{"formula": "baddeleyite-type HfO2", "case": "Sc–Cu complex (Sc_{Hf}–Cu_{i}), total magnetic moment 1 μB for q = -1 and 0 μB for q = -2", "xc": "DD-r²SCAN", "remark": "one charge is never the lowest (negative U); such barriers missed their lab check, and real ones can be far lower", "Eb,n (classical, CC diagram, q = -1 before capture) [eV]": 0.01, "Marcus barrier for electron capture in charge state -1 [eV]": 0.01}
{"formula": "monoclinic ZrO2", "sg": "P21/c", "case": "substitutional Pb impurity at the Zr site (PbZr), total magnetic moment 1 μB for q = +1 and 0 μB for q = 0", "xc": "DD-r²SCAN", "remark": "from an extrapolated curve; such barriers missed their lab check, and real ones can be far lower", "Eb,n (classical, CC diagram, q = +1 before capture) [eV]": 2.13}
{"formula": "wurtzite GaN", "case": "F–Ge complex (FN–GeGa), total magnetic moment 0 μB for q = +3 and 1 μB for q = +2", "xc": "DD-r²SCAN", "remark": "one charge is never the lowest (negative U); the pair isn't bound at some charges; one vibration describes it poorly; from an extrapolated curve; such barriers missed their lab check, and real ones can be far lower", "Eb,n (classical, CC diagram, q = +3 before capture) [eV]": 0.00, "Marcus barrier for electron capture in charge state +3 [eV]": 0.02, "Marcus activation energy for hole capture by the defect in charge state +2 [eV]": 0.00}
{"formula": "c-In2O3", "case": "substitutional Zn impurity at the In site (ZnIn), on In bonded to 6 O at 2.19 Å on average, magnetization 1 μB per cell at charge 0 and 0 μB per cell at charge -1, not the lowest-energy form at charge 0", "xc": "HISS", "remark": "the same atoms are lower as another defect; the carrier changes its orbital on the way; the host also self-traps holes; from an extrapolated curve; such barriers missed their lab check, and real ones can be far lower", "ΔEb for hole capture, q = -1 (classical, from potential energy curves along the configuration coordinate) [eV]": 0.01}
{"formula": "alpha-Al2O3", "sg": "R-3c", "case": "F–vacancy complex (FO–VO), total magnetic moment 0 μB for q = -1 and 1 μB for q = -2", "xc": "HSE06", "remark": "the same atoms are lower as another defect; such barriers missed their lab check, and real ones can be far lower", "Eb,n (classical, CC diagram, q = -1 before capture) [eV]": 0.26}
{"formula": "4H-SiC", "sg": "P63mc", "case": "Ti–vacancy complex (TiSi–VSi), first defect on the hexagonal (h) and second on the cubic (k) Si site, net magnetic moment 2 μB when the charge is -2 and 1 μB when it is -3", "xc": "HISS", "remark": "from an extrapolated curve; such barriers missed their lab check, and real ones can be far lower", "Eb,n (classical, CC diagram, q = -2 before capture) [eV]": 0.03}
{"formula": "β-Ga2O3", "sg": "C2/m", "case": "S–vacancy complex (SO–VO), 3-fold Ga-coordinated O site (mean distance 1.91 Å) and 3-fold Ga-coordinated O site (mean distance 1.87 Å), total magnetic moment 1 μB for q = +1 and 0 μB for q = 0, metastable configuration for q = +1", "xc": "r²SCAN", "remark": "one charge is never the lowest (negative U); the host also self-traps holes; from an extrapolated curve; such barriers missed their lab check, and real ones can be far lower", "ΔEb for hole capture, q = 0 (classical, from potential energy curves along the configuration coordinate) [eV]": 0.01}
{"formula": "diamond cubic Si", "sg": "Fd-3m", "case": "Ge on Si's site next to interstitial C, net spin 1 μB at charge +1 and 0 μB at charge 0", "xc": "r²SCAN", "remark": "such barriers missed their lab check, and real ones can be far lower", "Eb,n (classical, CC diagram, q = +1 before capture) [eV]": 1.01, "Marcus barrier for electron capture in charge state +1 [eV]": 0.96, "Marcus activation energy for hole capture by the defect in charge state 0 [eV]": 0.01}
{"formula": "hexagonal La2O3", "case": "substitutional C impurity at the O site (CO), total spin moment of 0 μB in the +4 charge state and 1 μB in the +3 charge state, with a metastable structure in the +3 charge state", "xc": "HSE06", "remark": "it has rearranged away from the named sites; one charge is never the lowest (negative U); an unsure charge correction; the host also self-traps holes; such barriers missed their lab check, and real ones can be far lower", "ΔEb for hole capture, q = +3 (classical, from potential energy curves along the configuration coordinate) [eV]": 0.59, "Marcus activation energy for hole capture by the defect in charge state +3 [eV]": 0.78}
{"formula": "B4 ZnO", "case": "substitutional As impurity at the Zn site (AsZn), total magnetic moment 1 μB for q = +2 and 0 μB for q = +1", "xc": "r²SCAN", "remark": "one charge is never the lowest (negative U); one vibration describes it poorly; such barriers missed their lab check, and real ones can be far lower", "ΔEb for hole capture, q = +1 (classical, from potential energy curves along the configuration coordinate) [eV]": 0.23}